First-principles data

baddeleyite-type hafnium(IV) oxide, C_O-Sn_Hf complex, charge +1, spin 1/2, on the O site with 3 Hf at a mean 2.08 Å, about C1 symmetry, nucleus: O with 1 C at 1.41 Å and 2 Hf at 2.13 to 2.22 Å, 1.41 Å from the atom with the most spin | PBEsol on HSE06 geometries (remark: this charge is never the stable one) | isotropic ¹⁷O hyperfine coupling a: -2.27 MHz | axial ¹⁷O hyperfine coupling b (A∥ = a + 2b): -13.3 MHz | net spin on the atom (in its Voronoi cell): 0.087 electrons
HfZrO4 (hafnium zirconate) [#7], Al_Zr-N_O complex, polar orthorhombic phase, Hf and Zr in alternate (001) planes, charge -1, spin 1/2, on the O site with 1 Hf and 2 Zr at a mean 2.11 Å, about C1 symmetry, nucleus: O with 2 Zr at 2.02 to 2.20 Å and 1 Hf at 2.12 Å, 2.7 Å from the atom with the most spin | r²SCAN on HSE06 geometries (remark: in a test radical the isotropic part was over 25% off the all-electron value) | isotropic ¹⁷O hyperfine coupling a: -15.9 MHz | axial ¹⁷O hyperfine coupling b (A∥ = a + 2b): -7.86 MHz
α-aluminum(III) oxide [#167], Ge_Al-Y_Al complex, charge 0, spin 1/2, about C3 symmetry, nucleus: O with 4 Al at 1.83 to 1.99 Å, 4.19 Å from the atom with the most spin, mean of 3 alike | DD-PBE0 on HSE06 geometries (remark: this charge is never the stable one) | isotropic ¹⁷O hyperfine coupling a: -5.16 MHz | axial ¹⁷O hyperfine coupling b (A∥ = a + 2b): -0.73 MHz | quadrupole coupling eQVzz/h of ¹⁷O: 2.19 MHz | net spin on the atom (in its Voronoi cell): 0.004 electrons
baddeleyite (zirconium(IV) oxide), Cl_O-Sr_Zr complex, charge -2, spin 1/2, on the O site with 3 Zr at a mean 2.09 Å, about C1 symmetry, nucleus: O with 4 Zr at 2.13 to 2.23 Å, 2.15 Å from the atom with the most spin | HSE06 hybrid DFT | isotropic ¹⁷O hyperfine coupling a: 0.08 MHz | axial ¹⁷O hyperfine coupling b (A∥ = a + 2b): -2.97 MHz | quadrupole coupling eQVzz/h of ¹⁷O: -1.05 MHz | field-gradient asymmetry η: 0.77 | net spin on the atom (in its Voronoi cell): 0.040 electrons | net p spin on the atom (in its PAW sphere): 0.003 electrons